DFT results

cyclic adsorbate cyclo[C(CH₂CH₃)CH₂CH₂CHCH] on a Mo(110) slab by rev-vdW-DF2 → d_min(C–Mo), adsorbate C to surface Mo 2.23 Å, d_min(H–Mo), adsorbate H to surface Mo 2.01 Å, length of the longest C-C bond within the adsorbed species 1.54 Å, d(C–H) in the adsorbate 1.17 Å